With DFT-PBEsol, we obtain for a Sc-on-Ba substitution (10-fold site) in BaIrO$_3$ (C2/c) (1 out of 6) an energy of substitution of -0.16 eV.

With PET-OMat-S (machine-learned potential), we obtain for a Cr-on-Mn substitution in Ag$_4$Mn$_3$Te$_8$ (R$\bar{3}$m) (1 out of 6) an energy of substitution of -0.09 eV.

With HSE03, we obtain for a neutral Si vacancy in SrCaSi (F-43m) (24-atom cell) a cell spin magnetic moment of 2 μB and a maximum site-projected spin moment of 0.023 μB.

With r2SCAN-L, we obtain for the YbNi$_4$P$_2$ (001) surface (P4$_2$/mnm) (slab thickness = 8.8 Å) an average DOS within approximately ±0.2 eV of the Fermi level of 0.814 states/eV per atom.

Calculations on a neutral missing Sn atom (4-fold site) in Ca$_2$Pt$_4$ZnSn$_3$ (P$\bar{4}$m2) (relative to the pure elements, supercell of 30 atoms) with hybrid DFT (HSE06) (remark: doubtful: it includes the strain energy of another functional's geometry) yield a formation enthalpy of 2.23 eV.

Calculations on Zr$_4$Sn$_2$CN (P$\bar{3}$m1) with DFT (r2SCAN) yield an average DOS within approximately ±0.2 eV of the Fermi level of 0.387 states/eV per atom.

With DFT (r2SCAN), we obtain for a (101) film of TaAl6 (about 8 Å thick ({771} on the underlying cubic axes), with In for the outermost Al) a work function Φ of 4.25 eV.

Calculations on the Sr$_3$Ti$_2$O$_6$ (101) surface (I4/mmm) (slab thickness = 7.6 Å) with AM05 yield a work function Φ of 0.81 eV.

Calculations on the (100) surface of InGa2AlO6 (C2/c) (9.3 Å film) with DFT-PBEsol yield a VBM depth below vacuum of 7.28 eV.

Calculations on the (110) surface of PdCuZnAl (P4mm) (6.4 Å film) with DFT (LDA) yield a work function Φ of 4.73 eV.

With DFT-PBEsol, we obtain for a neutral Ir vacancy in Mo6IrCu (Pm-3) (32-atom cell, from the pure elements) a formation enthalpy of 3.51 eV.

With SevenNet-0 (machine-learned potential), we obtain for Ni$_5$As$_2$ (Ibam) (remark: without LO-TO splitting) a highest optical phonon frequency at Γ of 274 cm-1.

With optB88-vdW, we obtain for the (10-10) surface of GaAl2P3 (P31m) (5.8 Å film) (remark: doubtful: it includes the strain energy of another functional's geometry) an E$_{surf}$ of 1.00 J m⁻².

Calculations on a neutral Sc antisite on the Al site in ScTaAl$_4$ (F$\bar{4}$3m) (relative to the pure elements, supercell of 24 atoms) with hybrid DFT (HSE06) (remark: doubtful: it includes the strain energy of another functional's geometry) yield a formation enthalpy of 1.45 eV.

Calculations on a neutral Bi antisite on the Sc site (next to 1 As, 2 Bi and 3 Sb) in Sc$_4$AsSb$_2$Bi (P2/m) (calculated in a cell of 32 atoms) with WC yield an average DOS within approximately ±0.4 eV of the Fermi level of 0.226 states/eV per atom.

With DFT (r2SCAN), we obtain for Li$_2$Sr$_2$AsP (Pmc2$_1$) a hole conductivity effective mass (directional harmonic mean) of 0.390 m₀, a Voigt–Reuss–Hill shear modulus of 29.52 GPa, a VRH Young's modulus of 72.20 GPa, a maximum phonon frequency at Γ (simulation cell) of 365.5 cm-1, a ΔH$_{mix}$ relative to LiSrAs (Pnma) and LiSrP (Pnma) of 2.856 meV atom⁻¹ and a VRH Poisson's ratio of 0.223.